Simulation summary

Within GFN1-xTB (tight binding), fluorite-type NiSi2 is found to have a c11 of 95.03 GPa, a c12 of 98.21 GPa and a c44 of 18.27 GPa.
Within CHGNet 0.3.0 (machine-learned potential), AlYLa2O6 (R-3) is found to have a c11 of 224.9 GPa, a c12 of 122.6 GPa, a c13 of 82.67 GPa, a c33 of 206.2 GPa and a c44 of 8.58 GPa.
FeLiTl2F6 (P-3m1) was studied in PBE+U, where its c11 equals 38.85 GPa, its c12 equals 20.41 GPa, its c13 equals 9.53 GPa, its c33 equals 69.36 GPa, its c44 equals -4.76 GPa and its largest local spin magnetic moment μ_spin equals 4.263 μB.
Within PET-MAD-S 1.6 (machine-learned potential), Ga3NAsSb (P3m1) is found to have a c11 of 71.84 GPa, a c12 of 83.03 GPa, a c13 of 45.32 GPa, a c33 of 156.1 GPa and a c44 of 32.04 GPa.
GeZnO2 (P4mm) was studied in rev-vdW-DF2 (remark: doubtful: the cell is unstable against strain in DFT), where its c11 equals 70.03 GPa, its c12 equals 91.93 GPa, its c13 equals 10.97 GPa, its c33 equals 17.15 GPa and its c44 equals -8.62 GPa.
AlCuV2 (P3m1) was studied in SevenNet-0 (machine-learned potential), where its c11 equals 180.8 GPa, its c12 equals 177.0 GPa, its c13 equals 136.3 GPa, its c33 equals 230.9 GPa and its c44 equals 19.95 GPa.
Within SevenNet-0 (machine-learned potential), VZrSr2S6 (P-3m1) is found to have a c11 of 62.87 GPa, a c12 of 35.58 GPa, a c13 of 19.94 GPa, a c33 of 84.48 GPa and a c44 of -10.25 GPa.
Within PBE, CuMgO2 (P-6m2) (remark: doubtful: the cell is unstable against strain in DFT) is found to have a c11 of 134.5 GPa, a c12 of 147.7 GPa, a c13 of 86.50 GPa, a c33 of 276.1 GPa and a c44 of 72.88 GPa.
Within PET-OMAD-S (machine-learned potential), MgRu (P4/mmm) (remark: doubtful: the cell is unstable against strain in DFT) is found to have a c11 of 152.9 GPa, a c12 of 214.4 GPa, a c13 of 90.62 GPa, a c33 of 223.0 GPa and a c44 of 72.51 GPa.
Measurements on Pt (Fm-3m) find a C11 of 346.7 GPa (cubic, single crystal), a C12 of 250.7 GPa (single crystal, 300 K) and a C44 of 76.5 GPa (single crystal, 300 K). Pt (Fm-3m) was studied in GFN1-xTB (tight binding), where its c11 equals 198.6 GPa, its c12 equals 188.8 GPa and its c44 equals -15.36 GPa.
Within PBEsol, Nb3Sn (Pm-3m) (remark: doubtful: the cell is unstable against strain in DFT) is found to have a c11 of 133.4 GPa, a c12 of 195.0 GPa and a c44 of 92.26 GPa.
Within PET-OMat-S (machine-learned potential), CuNb (R-3m) is found to have a c11 of 156.0 GPa, a c12 of 186.4 GPa, a c13 of 94.39 GPa, a c33 of 240.6 GPa and a c44 of 41.79 GPa.
K2LuCuI6 (Fm-3m) was studied in PET-OMat-S (machine-learned potential), where its c11 equals 18.13 GPa, its c12 equals 21.41 GPa and its c44 equals 8.52 GPa.
Experimentally, PbZr0.5Ti0.5O3 (alloy) has a shear modulus of 30 GPa (ceramic, sample possibly porous). TiZrPb2O6 (Fm-3m) was studied in PBE (remark: doubtful: the cell is unstable against strain in DFT), where its c11 equals 289.4 GPa, its c12 equals 103.7 GPa, its c44 equals -52.44 GPa, its polycrystalline shear modulus in the Voigt-Reuss-Hill approximation equals 33.86 GPa, its Young's modulus (Voigt–Reuss–Hill average) equals 95.05 GPa and its Poisson's ratio (Hill) equals 0.404.
Within PBE+D3(BJ), SrSnO2 (P4mm) (remark: doubtful: the cell is unstable against strain in DFT) is found to have a c11 of 85.01 GPa, a c12 of 104.5 GPa, a c13 of 42.68 GPa, a c33 of 32.63 GPa and a c44 of 27.96 GPa.
Within PW91, Ta (Fm-3m) (remark: doubtful: the cell is unstable against strain in DFT) is found to have a c11 of 104.5 GPa, a c12 of 233.1 GPa and a c44 of 48.79 GPa.